DFT results

Task: estimate the vdW-DF-cx result for the P_i⁰ defect in ordered In0.5Al0.5P0.5As0.5 (R3m, rhombohedral) (under -1.5% of biaxial strain in the (0001) plane (on the ordered crystal's own axes), 28-atom cell, from the pure elements) (remark: doubtful: it includes the strain energy of another functional's geometry).
Answer: formation enthalpy 2.61 eV

Q: What does PBE+D3(BJ) give for a neutral Sn interstitial in SnZnSe2 (R3m) (28-atom cell, from the pure elements)?
A: The formation enthalpy is 0.50 eV.